Computed values

Q: What does DFT (r2SCAN) give for ThFe5 (space group P6/mmm)?
A: The reflectance at 450 nm is 55 %, the reflectance at 550 nm is 60 %, the reflectance at 633 nm is 58 % and the reflectance at 650 nm is 59 %.

Q: What does DFT (r2SCAN) give for Zn3Ir2Ca3 (space group Cmcm, #63)?
A: The reflectance at 450 nm is 55 %, the reflectance at 550 nm is 55 %, the reflectance at 633 nm is 54 % and the reflectance at 650 nm is 54 %.

Q: What does DFT (r2SCAN) give for Ni4Zr3 (space group R-3, #148)?
A: The reflectance at 450 nm is 52 %, the reflectance at 550 nm is 53 %, the reflectance at 633 nm is 52 % and the reflectance at 650 nm is 53 %.

Task: estimate the DFT (r2SCAN) result for Au10In3 (space group P63/m).
Answer: reflectance at 450 nm 62 %, reflectance at 550 nm 61 %, reflectance at 633 nm 75 % and reflectance at 650 nm 78 %

Task: estimate the DFT (r2SCAN) result for YGaSi (space group I41md).
Answer: reflectance at 450 nm 45 %, reflectance at 550 nm 54 %, reflectance at 633 nm 56 % and reflectance at 650 nm 56 %

Q: What does DFT (r2SCAN) give for AlRu5Mg2P2 (space group P4/mbm, #127)?
A: The reflectance at 450 nm is 39 %, the reflectance at 550 nm is 44 %, the reflectance at 633 nm is 41 % and the reflectance at 650 nm is 40 %.

Q: What does DFT (r2SCAN) give for La3RhGa (space group C2/m)?
A: The reflectance at 450 nm is 51 %, the reflectance at 550 nm is 57 %, the reflectance at 633 nm is 57 % and the reflectance at 650 nm is 57 %.

Q: What does DFT (r2SCAN) give for RhGe2 (space group C2/m, #12)?
A: The reflectance at 450 nm is 51 %, the reflectance at 550 nm is 52 %, the reflectance at 633 nm is 53 % and the reflectance at 650 nm is 52 %.

Q: What does DFT (r2SCAN) give for NbS (space group Cm, #8)?
A: The reflectance at 450 nm is 48 %, the reflectance at 550 nm is 49 %, the reflectance at 633 nm is 51 % and the reflectance at 650 nm is 51 %.

Q: What does DFT (r2SCAN) give for Ag3Cu2 (space group C2/m, #12)?
A: The reflectance at 450 nm is 62 %, the reflectance at 550 nm is 78 %, the reflectance at 633 nm is 88 % and the reflectance at 650 nm is 90 %.

Task: estimate the DFT (r2SCAN) result for Pd8MgLa3 (space group R3m, #160).
Answer: reflectance at 450 nm 50 %, reflectance at 550 nm 49 %, reflectance at 633 nm 54 % and reflectance at 650 nm 56 %

Task: estimate the DFT (r2SCAN) result for Au9Ag2Cu (space group P4/mmm, #123).
Answer: reflectance at 450 nm 43 %, reflectance at 550 nm 60 %, reflectance at 633 nm 88 % and reflectance at 650 nm 90 %